DFT results

We ran r2SCAN meta-GGA on the (110) surface of WCo5Al4 (P4/mmm) (7.8 Å film) and found that its mean distance to the nearest neighbour is 2.421 Å, its distance between the film's outermost nuclei is 6.203 Å and its shortest distance between two atoms is 2.372 Å.
We ran DFT (PBEsol) on the point defect In_Sn (next to 1 Ge, 1 Si and 2 Sn) in monoclinic ordered Sn0.375Ge0.375Si0.25 (Pm, monoclinic) (1 in every 12 substituted) and found that its substitution energy is 0.17 eV.
When the neutral point defect V_Sb (next to 1 Co and 3 Fe) in rhombohedral Ti2FeCoSb2 (R3m, rhombohedral) (relative to the pure elements, supercell of 24 atoms) is calculated with DFT (PBEsol), the formation energy is 4.92 eV.
We ran HSE06 hybrid DFT on trigonal TbAl2Ge2 (P-3m1, trigonal) and found that its calculated band gap is 0.00 eV.
We ran HSE06 hybrid DFT on a (10-10)-oriented surface of trigonal Rh2Co (P-3m1, trigonal) (film thickness 4.6 Å) and found that its calculated band gap is 0.00 eV.
When Mg2Zn4GeO8 (I4/mmm) is calculated with PBE0 (remark: doubtful: it includes the strain energy of another functional's geometry), the energy of mixing from Mg6GeO8 and Zn6GeO8 in the Fm-3m structure is -2.408 meV/atom.
We ran TM on a (001)-oriented surface of orthorhombic Sr3ZnIn (Cmcm, orthorhombic) (film thickness 8.5 Å) and found that its calculated band gap is 0.00 eV.
We ran DFT (PBEsol) on the point defect Sn_In in tetragonal WPt6In (P4/mmm, tetragonal) (1 in every 4 substituted) and found that its substitution energy is 0.43 eV.
We ran HSE06+D3(BJ) on monoclinic Hf3VS2Se6 (Cm, monoclinic) and found that its magnetic moment is 0.08 μB per atom.
When the point defect Ta_Pd in trigonal Pd2In3 (P-3m1, trigonal) (1 in every 12 substituted) is calculated with r2SCAN+SOC (remark: doubtful: it includes the strain energy of another functional's geometry), the substitution energy is 2.91 eV.
We ran DFT (PBEsol) on a (110)-oriented surface of monoclinic La3Ru2Cu4 (C2/m, monoclinic) (film thickness 7.8 Å) and found that its work function is 3.25 eV.
When tetragonal HfNb2CN2 (I4mm, tetragonal) is calculated with DFT (PBEsol), the density of states within about 0.2 eV of the Fermi level is 0.308 states/eV per atom.